| compound | symmetry | case | theory | result |
|---|---|---|---|---|
| trigonal AlSiSe3 | P-31m | (0001) facet, top layer 3 Se, then Si | r2SCAN+rVV10 | E_cleav 17.2 meV Å⁻²; average surface stress (fxx + fyy)/2 (positive in tension) 0.0 N/m |
| AsPO4 | Pnma | (100) surface, ending in O (out of PO) over P (out of PO) and 2 O | r2SCAN+rVV10 | E_cleav 66.1 meV Å⁻²; occupied surface-state level above the bulk VBM 0.53 eV; unoccupied surface-state position below the conduction band edge 0.22 eV; average surface stress (fxx + fyy)/2 (positive in tension) -0.3 N/m |
| monoclinic TaS3 (tantalum trisulphide) | C2/m | (100) facet, top layer 2 S, then 2 S and 2 S | r2SCAN+rVV10 | E_cleav 21.0 meV Å⁻²; average surface stress (fxx + fyy)/2 (positive in tension) 0.0 N/m |
| rhombohedral BiSb3Te3 | R-3m | (0001) facet, top layer Te, then Bi | r2SCAN+rVV10 | E_cleav 19.8 meV Å⁻²; average surface stress (fxx + fyy)/2 (positive in tension) 0.2 N/m |